DFT results

Crystal & Case & Method & Remark & Interlayer relaxation between cation layers 7 and 8 relative to the bulk (numbered from the positive polar surface) [%] \\
\hline
free-standing (101) slab of polar orthorhombic (Pca21) ZrO2 with 8 cation layers & polar axis c, at -3% biaxial strain, with 1 × (OH⁻ added on the positive face and H⁺ added on the negative face) per 35 Å² cell & r2SCAN+rVV10 & not checked against measurements & -8.5 \\
free-standing (011) slab of polar orthorhombic (Pca21) Hf0.5Zr0.5O2 with 8 cation layers & polar axis c, Hf and Zr in alternate planes, with 1 × (Cl⁻ added on the positive face and H⁺ added on the negative face) per 37 Å² cell & r2SCAN+rVV10 & not checked against measurements & -9.4 \\